Computed values

compound; case; functional; remark; result
Ia-3 phase of In₂O₃ with selenium incorporated at 3.12% of its indium sites (9.5×10²⁰ dopants per cm³); periodic array of neutral dopants, site beside 6 O, at the undoped r2SCAN lattice, site symmetry 1, no spin-orbit coupling; DFT (r2SCAN); "not checked against measurements; another form is close in energy, and other methods may prefer it"; "Fermi level above the conduction band edge (undoped host with as many electrons in rigid bands) 1.207 eV; density of states at the Fermi level (undoped host with as many electrons in rigid bands) 1.6e+21 per eV per cm³"
C-doped BP (F-43m, 3.12% of B sites substituted, 1.3×10²¹ cm⁻³); periodic array of neutral dopants, at the undoped r2SCAN lattice, no spin-orbit coupling; TASK on r2SCAN geometries; "not checked against measurements; the Fermi level is uncertain"; Fermi level above the conduction band edge 0.228 eV
2H-MoTe2 (P63/mmc) with I on 1% of the Te sites (2.6×10²⁰ cm⁻³); bulk layered crystal, periodic array of neutral dopants, at the undoped r2SCAN+rVV10 lattice, no spin-orbit coupling; LAK on r2SCAN+rVV10 geometries; not checked against measurements; "Fermi level above the conduction band edge (undoped host with as many electrons in rigid bands) 0.078 eV; density of states at the Fermi level (undoped host with as many electrons in rigid bands) 5.1e+21 per eV per cm³"
Ge-substituted InSb (F-43m, 3.12% Ge occupancy on the In site, 4.5×10²⁰ cm⁻³); periodic array of neutral dopants, at the undoped r2SCAN+rVV10 lattice, no spin-orbit coupling; HSE06 on r2SCAN geometries; not checked against measurements; "Fermi level above the conduction band edge (undoped host with as many electrons in rigid bands) 0.979 eV; density of states at the Fermi level (undoped host with as many electrons in rigid bands) 2.5e+21 per eV per cm³"
I-doped ZnTe (F-43m, 6.25% of Te sites substituted, 1.1×10²¹ cm⁻³); periodic array of neutral dopants, at the undoped r2SCAN+rVV10 lattice, no spin-orbit coupling; TASK on r2SCAN geometries; "not checked against measurements; the sampled k-points may miss some valleys"; Fermi level above the conduction band edge 0.602 eV
rutile-phase GeO₂ (space group P42/mnm) with 4.17% of the Ge atoms replaced by Sb (1.5×10²¹ cm⁻³); periodic array of neutral dopants, at the undoped r2SCAN lattice, no spin-orbit coupling; LAK on r2SCAN geometries; "not checked against measurements; the Fermi level is uncertain"; Fermi level above the conduction band edge 1.243 eV
Re-doped InGaZnO₄ (R3m, 11.1% of Zn sites substituted, 1.4×10²¹ cm⁻³); crystal with Ga and Zn in separate layers, periodic array of neutral dopants, at the undoped r2SCAN lattice, site symmetry 1, no spin-orbit coupling; TASK on r2SCAN geometries; "not checked against measurements; another form is close in energy, and other methods may prefer it"; "Fermi level above the conduction band edge (undoped host with as many electrons in rigid bands) 1.249 eV; density of states at the Fermi level (undoped host with as many electrons in rigid bands) 2.1e+21 per eV per cm³"
cubic ZnS (F-43m) with Al at 1.56% of the Zn positions and a dopant density of 4.0 × 10²⁰ /cm³; periodic array of neutral dopants, at the undoped r2SCAN lattice, no spin-orbit coupling; DFT (r2SCAN); not checked against measurements; "Fermi level above the conduction band edge (undoped host with as many electrons in rigid bands) 0.732 eV; density of states at the Fermi level (undoped host with as many electrons in rigid bands) 1.1e+21 per eV per cm³"
Se-substituted InSb (F-43m, 6.25% Se occupancy on the Sb site, 9.0×10²⁰ cm⁻³); periodic array of neutral dopants, at the undoped r2SCAN+rVV10 lattice, no spin-orbit coupling; DFT (r2SCAN); "not checked against measurements; the Fermi level is uncertain; the doped cell's gap is inverted; the sampled k-points may miss some valleys"; Fermi level above the conduction band edge 1.143 eV
Se-substituted AlAs (F-43m, 3.12% Se occupancy on the As site, 6.8×10²⁰ cm⁻³); periodic array of neutral dopants, at the undoped r2SCAN lattice, no spin-orbit coupling; TASK on r2SCAN geometries; not checked against measurements; Fermi level above the conduction band edge 0.340 eV
I-substituted CdTe (F-43m, 1.56% I occupancy on the Te site, 2.3×10²⁰ cm⁻³); periodic array of neutral dopants, at the undoped r2SCAN+rVV10 lattice, no spin-orbit coupling; TASK on r2SCAN geometries; not checked against measurements; "Fermi level above the conduction band edge (undoped host with as many electrons in rigid bands) 0.662 eV; density of states at the Fermi level (undoped host with as many electrons in rigid bands) 7.6e+20 per eV per cm³"
cubic SrTiO3 (Pm-3m) with Y on 12.5% of the Sr sites (2.1×10²¹ cm⁻³); periodic array of neutral dopants, at the undoped r2SCAN lattice, no spin-orbit coupling; TASK on r2SCAN geometries; "not checked against measurements; forms that distort the whole host were lower"; Fermi level above the conduction band edge (undoped host with as many electrons in jellium) 0.210 eV